When a surface Rh atom (bonded to 9 Rh, and to Cl of the adsorbate; 0.1 Å above the adsorbate-free surface's top heavy atom) beside intact adsorbed PCl3 on adsorbate-free Rh (111) facet (adsorption density 1.01 nm⁻²) is calculated with r²SCAN ΔSCF on r²SCAN+rVV10 geometries (remark: its lab check passed, but had no case like this; at best metastable, as a reacted form is lower), the EB(Rh 3d5/2) (EF = 0, calibrated to one experimental line) is 306.92 eV, the rhodium 3d5/2 core-electron binding energy shift (ΔCEBE) from the same level in the substrate is -0.30 eV, the initial-state Rh 3d5/2 chemical shift referenced to the substrate signal is -0.37 eV and the Rh 3d5/2 final-state shift vs. the substrate line is 0.07 eV.